- Sr8As5P (I-4): r²SCAN+rVV10 number of electrons in occupied 4s states per As atom 1.8, band center ε_4s − E_F of occupied As states -9.07 eV, number of electrons in occupied 4p states per As atom 4.8, band center ε_4p − E_F of occupied As states -0.91 eV, number of electrons in occupied 3p states per P atom 4.8, band center ε_3p − E_F of occupied P states -0.88 eV